First-principles data

## Zn3Al (No. 194)
LDA results
remark: doubtful: it includes the strain energy of another functional's geometry
formation energy: 0.1 eV per atom

## Cr2InGaO6 (No. 6)
PBEsol results
formation energy: -1.7 eV per atom

## MnSF (P3m1)
r²SCAN results
remark: not the ground state; doubtful: it includes the strain energy of another functional's geometry
formation energy: -1.6 eV per atom

## CuPd2Sn (Fm-3m)
PBEsol results
formation energy: -0.4 eV per atom

## Sb2S2Te (No. 166)
rev-vdW-DF2 results
formation energy: -0.2 eV per atom

## Cd2Pb2SSe2Te (No. 38)
PBEsol results
formation energy: -0.3 eV per atom

## Ag10InSn (No. 12)
LDA results
remark: doubtful: it includes the strain energy of another functional's geometry
formation energy: 0.0 eV per atom

## PtNi2Si (No. 140)
HSE06 results
remark: doubtful: it includes the strain energy of another functional's geometry
formation energy: -0.5 eV per atom

## Ru4C2SSe (No. 187)
MACE-MPA-0 (machine-learned potential) results
formation energy: 0.2 eV per atom

## ordered Zr2Si0.75Ge0.25 (No. 89)
r2SCAN+rVV10 results
formation energy: -0.9 eV per atom

## NbIn3 (No. 139)
r²SCAN results
formation energy: 0.0 eV per atom

## TlPS2Se2 (P1)
r2SCAN+SOC results
formation energy: -0.2 eV per atom